Computed values

formula; case; theory; remark; quadrupole coupling eQVzz/h of ⁹¹Zr [MHz]; field-gradient asymmetry η
monoclinic zirconium(IV) oxide; Zr monovacancy (VZr), charge -3, spin 1/2, about C1 symmetry, nucleus: Zr with 7 O at 2.04 to 2.29 Å, 2.06 Å from the atom with the most spin; DFT-HSE06; "this charge is never the stable one; the sign means little, as η is near 1"; 24.1; 0.95